DFT results

| Compound | System | Functional | Remark | Result |
|---|---|---|---|---|
| Si(100)-(2×1), with one H on each dimer atom | surface Si atom (bonded to 2 H and 2 Si; 0.1 Å above the adsorbate-free surface's top heavy atom) beside reacted F2 (split into 2 × F (on Si)), coverage 0.85 per nm² | HSE06 ΔSCF on r2SCAN+rVV10 geometries | other products may be lower | core-level Si 2p3/2 binding energy (from the vacuum level of the adsorbate-free surface, calibrated to one measured line) 104.24 eV; core-level Si 2p3/2 binding-energy shift (relative to the substrate's own line) 0.33 eV |
| outward diffusion of C at the Co/Si-terminated CoSi2(110) surface | 1.2 C atoms/nm², from its most stable site 2.15 to 4.3 Å deep to that up to 2.15 Å deep | RPBE on rescaled rev-vdW-DF2 geometries | not checked against measurements; metastable, as a structure with a displaced host atom lies lower; a lower route may have been missed; a lower minimum on the inner side makes the barrier from there higher | overall barrier (without zero-point energy) 0.54 eV |